Calculated properties

Q: What does optB88-vdW//rev-vdW-DF2 give for CHCHCHCCHCH(ads) → CHCHCCHCCH(ads) + H(ads) on the Rh(100) surface (remark: the same calculation in rev-vdW-DF2 missed its lab check)?
A: The reaction barrier measured from the adsorbed reactant is 0.70 eV.

Task: estimate the r²SCAN ΔSCF on r²SCAN+rVV10 geometries result for a surface Ga atom (bonded to 3 N, and to Cl of the adsorbate; 1.6 Å below the adsorbate-free surface's top heavy atom) beside reacted HfCl4 (turned into Cl4FHf (with F from the slab, on F and Ga)) on GaN(10-10), with one F on each top Ga and one H on each top N (surface coverage 1.01 nm⁻²) (remark: its lab check passed, but had no case like this; its calibration, in a metal, may not carry over; other products may be lower).
Answer: Ga 2p3/2 BE (vs. E_vac of the adsorbate-free surface, one-point calibration to experiment) 1124.12 eV

Task: estimate the r²SCAN on HSE06 geometries result for K substituting for Ga in monoclinic gallium oxide (charge state +2, S = 2, Ga site with 4 O neighbors at 1.84 Å on average, approximate C1 symmetry) (remark: a lower, rearranged state exists; the ground state is unsure).
Answer: N↑ − N↓ summed over all Ga atoms -0.08 electrons, N↑ − N↓ summed over all K atoms 0.08 electrons and N↑ − N↓ summed over all O atoms 4.00 electrons

Q: What does rev-vdW-DF2 give for a bilayer of H-MoSTe (Te-Mo-S from the bottom) on MoSe2 in AbA AbA stacking (stacking listed bottom to top, anions in uppercase, layers strained to a common in-plane lattice constant) (remark: not checked against measurements; sensitive to the choice of valence shells)?
A: The stacking energy relative to AbA BcB is 68.46 meV per unit cell and the d_int (distance between the layers' facing atomic planes) is 3.953 Å.

Task: estimate the transition-state theory on rev-vdW-DF2//r²SCAN+rVV10 result for the ligand transfer F* + Zn(C2H5)2 → C2H5* + ZnF(C2H5), which hands C2H5 to the added Zr atom (originally bonded to 6 F) on β-ZrF4(100) slab with one ZrF4 unit added (1.54 nm^2 surface supercell) (remark: r2SCAN+rVV10 missed its lab check on barriers; a lower path may exist; the products lie above the transition state).
Answer: log10 of the rate coefficient in s⁻¹ for crossing the activation barrier from the adsorbed state, 150 °C 8.2, log10 of the rate coefficient in s⁻¹ for crossing the activation barrier from the adsorbed state, 250 °C 9.0 and log10 of the rate coefficient in s⁻¹ for crossing the activation barrier from the adsorbed state, 350 °C 9.5

Task: estimate the RPBE on r²SCAN geometries result for a Sn interstitial defect in vanadium nitride (space group P-6m2, no. 187) (remark: not checked against measurements; it pushes an atom of V off its site).
Answer: Sn defect formation energy (reference: elemental bulk Sn) 15.07 eV

Q: What does BEEF-vdW on rev-vdW-DF2 geometries give for an ordered monolayer of the thiol C6H6S (R-SH → RS* + ½ H2, R = phenyl) on unmodified nickel (111) (remark: this kind of calculation missed its lab check; at one density or more, a ring has leant over, and binds through its carbons)?
A: The optimal packing density among 3.21, 3.85 and 4.81 (lowest energy per molecule) is 4.81 molecules/nm².

Q: What does r²SCAN+rVV10//rev-vdW-DF2 give for the transfer of one oxygen atom from HCOOH* to the surface, leaving CHOH*, on Ru(0001) initially covered with 1.3 Cp rings/nm² (cell cross-section 1.59 nm^2) (remark: the same calculation in rev-vdW-DF2 missed its lab check on clean surfaces' barriers; an adsorbed state may be short-lived)?
A: The ETS − E(separately adsorbed products) is 1.52 eV.

Task: estimate the r²SCAN on r²SCAN+rVV10 geometries result for a surface O atom (bonded to Si, and to Si of the adsorbate; 0.7 Å above the adsorbate-free surface's top heavy atom) beside the adsorbed product of the step SiMe3(NMe2) → SiMe3* + NMe2* on clean (0001) surface of α-quartz SiO2, reconstructed into siloxane bridges (surface coverage 0.70 nm⁻²) (remark: the product may have lower forms).
Answer: atoms-in-molecules (AIM) charge on O in the ground state -1.61 e and final-state Bader charge of O, including the core-hole charge -0.91 e

Q: What does HSE give for Al on Si's site next to B on Si's site in 4H-SiC (space group P63mc) (4H polytype, charge -1, spin 1/2, on the hexagonal site of Si and the quasi-cubic site of Si, about Cs symmetry, nucleus: C with 3 Si at 1.86 Å, with the most spin)?
A: The smallest-magnitude principal component of the carbon-13 HFC tensor is 33.1 MHz, the principal ¹³C hyperfine coupling constant of intermediate magnitude is 33.1 MHz, the largest-magnitude principal component of the carbon-13 HFC tensor is 199 MHz and the core contribution to A_iso(¹³C) is -63.5 MHz.

Task: estimate the r²SCAN+rVV10 with HSE06 band edges result for Ir on Ge's site in cristobalite-like GeSe2 (space group I-42d) (with the pure elements as reservoirs) (remark: not checked against measurements).
Answer: formation energy with the Fermi level at midgap 1.94 eV and stable charge state q at midgap EF 0.00 e

Q: What does r²SCAN give for an O atom (bonded to 1 In and 3 Zn at 1.96 to 2.12 Å) in amorphous In-Zn mixed oxide with a molar In-to-Zn ratio of 1:5 (defect-free, melt-quenched sample 6) (remark: such values missed their lab check; a learned potential made the glass; the sign means little, as η is near 1)?
A: The ¹⁷O C_Q is 1.02 MHz and the η (EFG) is 0.95.

Task: estimate the PBE0-D3(BJ)/SMD//B3LYP-D4 result for aq. H2O2 oxidation of SiF3-Ge(GeH3)3 (Si-Ge bond, SiGe cluster model) (stepwise oxidation mechanism, 3 additional explicit waters, etchant concentration 1 mol/L) (remark: this method missed its lab check; the change with temperature is unreliable; ωB97M-V's barriers for Ge and SiGe are far above those from measured etch rates).
Answer: decadic logarithm of the Eyring–Polanyi rate per bond in s⁻¹ at 80 °C with etchant at 1 mol dm⁻³ 4.0

Task: estimate the HSE result for Nb on W's site beside C on Se's site in free-standing monolayer 2H-WSe2 (remark: such sites, shapes and spins missed their lab check).
Answer: shortest Nb–C interatomic distance at charge 0 2.15 Å, QB(Nb) at q = 0 1.58 e, shortest C–W interatomic distance at charge 0 1.98 Å, QB(C) at q = 0 -1.09 e, spin magnetic moment per supercell, charge state -1 0.0 μB and shortest Nb–C interatomic distance at charge -1 2.07 Å

Q: What does HISS give for an N vacancy plus F close to the interface between Si3N4 and a polar face of GaN (depth 1.2 Å in a-Si3N4 from interface 1 with the Ga face (0001) of GaN) (remark: one site in one model; a metastable level in HSE06; the same calculation in HSE06 missed its lab check)?
A: The ε(+2/+1) − E_VBM, GaN is 2.92 eV and the ε(+1/0) − E_VBM, GaN is 2.59 eV.

Task: estimate the r²SCAN+rVV10//rev-vdW-DF2 result for the reaction Sc(N(CH3)2)3* → Sc(N(CH3)2)2* + N(CH3)2* on Sc/Si-terminated ScSi(010) (axes c < a < b) (remark: this method puts whole depositions too far uphill).
Answer: ΔEr (each adsorbed species calculated separately) 0.79 eV

Task: estimate the RPBE//rev-vdW-DF2 result for the reaction C2* → 2 C* on Al/Co-terminated CoAl(110) precovered with 3.3 I per nm² (cell cross-section 0.91 nm^2) (remark: the barrier may be too high, as the path starts above the reactants' lowest state; the saddle has no imaginary mode on a rigid slab; the surface itself rearranges).
Answer: reaction barrier measured from the adsorbed reactant 2.25 eV, ETS − E(separately adsorbed products) 2.18 eV and coverage-induced shift of the transition-state energy from its clean-surface value, both relative to the gas phase 0.62 eV

Q: What does HSE give for a vacancy of O next to a vacancy of Zr in HfZrO4 (space group Pc) (on the O site with 1 Hf + 2 Zr neighbours at a mean 2.11 Å, net spin 0 μB at charge 0 and 1 μB at charge -1) (remark: one charge is never the lowest (negative U); such energies were too low in their lab check)?
A: The vertical luminescence energy for conduction-band electron capture, initial defect charge 0 is 0.13 eV.

Task: estimate the r²SCAN result for Ti in place of Co at the B20 CoSi(001) ∥ O-terminated α-quartz SiO2(0001) coincidence interface (areal solute density 1/1.54 nm⁻², commensurate 8:7 surface cells, θ = 0°, ε(SiO2) = 2.9%, 1.8%) (remark: not checked against measurements; an idealized interface, with no sites tried inside the SiO2; the partner has distorted; r2SCAN probably overstates its magnetism; the host has moments that may be an artifact; the interface was relaxed in a higher electronic state; the conductor would break within itself first; the fracture surfaces are metastable; the bare oxygen-rich face may have a lower form).
Answer: free-surface segregation energy (substitutional, bulk CoSi reference, solute on the CoSi fracture face, negative = binding) -2.61 eV

Q: What does HSE06 ΔSCF on r²SCAN+rVV10 geometries give for a Si atom (bonded to 2 H and 2 N, and to O of the surface) of intact adsorbed SiH2(NHtBu)2 on clean m-HfO2(-111) (surface coverage 0.76 nm⁻²) (remark: its lab check passed, but had no case like this; at best metastable, as a reacted form is lower)?
A: The Si 2p3/2 BE (vs. E_vac of the adsorbate-free surface, one-point calibration to experiment) is 106.90 eV.

Q: What does r²SCAN give for Al on Si's site near Si on Ni's site in NiSi2 (space group Fm-3m) (remark: the real crystal may never be dilute in its defects)?
A: The ΔV_rel, 192-site supercell is 11.1 Å³, the shortest defect–Ni distance is 2.39 Å and the Bader net charge of the aluminum atom forming the defect is 2.15 e.

Q: What does r²SCAN on HSE06 geometries give for Zr substituting for Y next to a H interstitial defect in cubic yttrium oxide (space group Ia-3, no. 206) (charge -1, spin 1/2, on the Y site with 6 O at a mean 2.28 Å, about C1 symmetry, nucleus: O with 1 Zr at 2.15 Å and 3 Y at 2.26 to 2.36 Å, 2.15 Å from the atom with the most spin) (remark: in a test radical the isotropic part was over 25% off the all-electron value)?
A: The isotropic part of the ¹⁷O hyperfine tensor is -11.1 MHz and the anisotropic ¹⁷O hyperfine coupling constant b (A∥ = a + 2b) is -4.06 MHz.

Task: estimate the PBEsol on HSE06 geometries result for Tc on Ga's site in InGaZnO4 (space group P2/m) (Ga and Zn ordered in rows, charge 0, spin 2, about Cs symmetry, nucleus: In with 6 O at 2.14 to 2.22 Å, 3.64 Å from the atom with the most spin, mean of 2 alike) (remark: the isotropic part lacks core polarization).
Answer: isotropic hyperfine coupling constant a_iso for ¹¹⁵In 35.0 MHz and axial hyperfine parameter b for indium-115 (with A∥ = a + 2b) 1.23 MHz

Q: What does HSE give for Al substituting for La next to an O monovacancy in hexagonal lanthanum oxide (charge -2, spin 1, on the O site with 4 La at a mean 2.39 Å, about C1 symmetry, nucleus: La with 6 O at 2.35 to 2.84 Å, 3.83 Å from the atom with the most spin) (remark: hardly checked against measurements for such a metal; the ground state is unsure; probably depends on the cell's size; the orbital term is left out, and may be large; the isotropic part lacks core polarization)?
A: The isotropic part of the ¹³⁹La hyperfine tensor is 58.1 MHz and the anisotropic ¹³⁹La hyperfine coupling constant b (A∥ = a + 2b) is 2.75 MHz.

Task: estimate the harmonic transition-state theory on optB88-vdW//rev-vdW-DF2 result for the surface dissociation step CH3CH(CH3)NH* + * → CH3CH(CH3)N* + H* on Co/Si-terminated CoSi2(110) (remark: the same calculation in rev-vdW-DF2 missed its lab check on barriers).
Answer: log10 of the rate constant of the forward reaction in s⁻¹ at 200 °C 2.9, log10 of the rate constant of the forward reaction in s⁻¹ at 300 °C 4.7, log10 of the rate constant of the forward reaction in s⁻¹ at 400 °C 6.0 and base-10 logarithm of the per-site reverse rate constant in s⁻¹ at 300 °C and unit coverages 4.1

Task: estimate the RPBE on r²SCAN+rVV10 geometries result for a ferroelectric Pca2_1 ZrO2(001) film sandwiched between Ti-terminated TiN(111) electrodes under short-circuit conditions (8 cation planes thick, rock-salt TiN strained to fit the film, abrupt single-domain model, polarization counted from cubic fluorite, with 1 O added for each outermost cation at its top interface, polarized away from the top interface) (remark: not checked against measurements; a band edge is near the Fermi level in r2SCAN+rVV10, so carriers may spill into the film in the reference capacitor; electrons in the film probably pin an interface's barrier in the reference capacitor).
Answer: Φn(top interface) − Φn(stoichiometric top interface) 0.44 eV

Task: estimate the HSE06 on r²SCAN geometries result for an In atom (bonded to 5 O; to 6 O without the defect; 2.53 Å from the defect) at an O vacancy (charge +2; the missing O was bonded to 4 In; nearest metals In at 2.3 Å, In at 2.5 Å, In at 2.5 Å, In at 3.1 Å and In at 3.6 Å) in In-Ga-Zn oxide (amorphous, 10:1:1 metal atomic ratio) (remark: such values missed their lab check, which had only other elements; a learned potential made the glass; the sign means little, as η is near 1).
Answer: ¹¹⁵In NMR quadrupolar coupling parameter C_Q -214 MHz

Q: What does LDA on r²SCAN+rVV10 geometries give for ferroelectric orthorhombic (Pca2_1) Hf0.5Zr0.5O2(001) sandwiched between RuAl(110) electrodes under short-circuit conditions (8 cation planes thick, ordered alloy, CsCl-type RuAl strained to fit the film, abrupt single-domain model, polarization counted from cubic fluorite, with 1/2 O removed and 1/2 N added for each outermost cation at its top interface, at the top electrode) (remark: the same calculation in r2SCAN+rVV10 missed its lab check; includes any change in the interface's bonding)?
A: The ferroelectric modulation of the electron barrier height (polarisation away from minus towards the electrode) is -0.03 eV.

Q: What does r²SCAN on HSE06 geometries give for Zr substituting for Al next to a N self-interstitial in aluminum nitride (charge -1, spin 1/2, about C1 symmetry, nucleus: Al with 4 N at 1.78 to 1.92 Å, 1.78 Å from the atom with the most spin) (remark: this charge is never the stable one; the isotropic part lacks core polarization)?
A: The isotropic hyperfine parameter a for ²⁷Al is -11.6 MHz and the ²⁷Al anisotropic hyperfine constant b (A∥ = a + 2b) is 1.16 MHz.

Q: What does r²SCAN on r²SCAN+rVV10 geometries give for a freestanding (111)-oriented monoclinic ZrO2 (P21/c) thin film with a thickness of 6 cation layers (bare, Al_Zr (1) with H_i (1) per 49 Å² cell, both in the surface cation layer) (remark: not checked against measurements; includes a lasting rearrangement of the host)?
A: The E_sol (from α-Al2O3 and H2O, releasing m-ZrO2) is 0.071 eV per Al and the change in vacuum-level offset upon doping (face nearer the dopants minus far face) is -0.40 eV.

Q: What does r²SCAN+rVV10 give for a surface Ta atom (bonded to H and 10 Ta; level with the adsorbate-free surface's top heavy atom) beside reacted AlMe2Cl (split into C2H5Al (on Ta), H (on Ta) and Cl (on Ta)) on Ta(110) (clean surface) (surface coverage 0.81 nm⁻²) (remark: other products may be lower)?
A: The Ta–H bond length is 1.90 Å, the shortest Ta–Ta bond length is 2.75 Å and the Ta-Ta bond length (max) is 3.30 Å.

Q: What does HISS give for interstitial N in bixbyite In2O3 (space group Ia-3) (net spin 1 μB at charge +2 and 2 μB at charge +1) (remark: one vibration describes it poorly; from an extrapolated curve; such values missed their lab check)?
A: The Huang–Rhys factor in charge state +1, starting from the geometry of charge state +2 is 66.